Simulation summary

Within WC, Cl substituting for O in a sheet of MgTiO3 (1 in 18) (remark: doubtful) is found to have an electron affinity of 2.18 eV. The (001) surface plane of monoclinic TiMoN2O2 in C2/m (18.9 Å film) was studied in r²SCAN, where its electron affinity equals 5.02 eV. A sheet of monoclinic ZrSe3 in P21/m (1 layer) was studied in r²SCAN, where its electron affinity equals 4.99 eV. Within r2SCAN+D3(BJ), a sheet of rhombohedral BiSbSeTe2 in R3m (1 layer) (remark: doubtful) is found to have an electron affinity of 4.33 eV. Within GGA-PBE, the (11-20) surface plane of trigonal ordered Sn0.75Ge0.25 in P3m1 (9.1 Å film, hydrogen-capped) is found to have an electron affinity of 4.14 eV. The (11-20) surface plane of 4H-ZnS (5.7 Å film) was studied in PBE0, where its electron affinity equals 2.61 eV. Experimentally, ZnS (phase not stated) has an electron affinity of 3.9 eV (300 K). Within GGA-PBEsol, the (11-20) surface plane of rhombohedral InAlS3 in R3c (12.7 Å film) is found to have an electron affinity of 4.96 eV. Within LDA, the (010) surface plane of orthorhombic ordered Cd0.5Zn0.5O in Pmc21 (6.1 Å film) is found to have an electron affinity of 5.33 eV. The (110) surface of chalcopyrite CuGaSe2 in I-42d (9.8 Å film) was studied in r²SCAN, where its electron affinity equals 3.95 eV. As measured, CuGaSe2 (I-42d) has an electron affinity of 4 eV. Within rev-vdW-DF2, a sheet of WMoTe4 in C2/m (2 layers) is found to have an electron affinity of 3.97 eV. The (100) surface of CsSrBr3 in Pnma (12.6 Å film) was studied in PBE+D4, where its electron affinity equals 2.47 eV. The (0001) surface plane of rh-In2O3 (4.9 Å film) was studied in PBE+D3(BJ), where its electron affinity equals 4.32 eV. As measured, In2O3 (Ia-3) has an electron affinity of 4.3 eV.